DFT results

compound	symmetry	case	method	result
Ti4GaSn	P-6m2	-	HSE12s	bulk modulus B_0 134 GPa
La2PtCu	Amm2	-3.6% biaxial strain in the (100) plane	LDA	computed E_gap 0.00 eV
MoRu3	Pm-3m	-	r2SCAN-L	DOS within ~0.4 eV of E_F 0.982 states/eV per atom
Na2LiAg3C6	R32	-	HSE06	ω_max(Γ) of the simulation cell 2047 cm^-1; alloy formation enthalpy from the P-6m2 parent compounds LiAgC2 and NaAgC2 3.310 meV/atom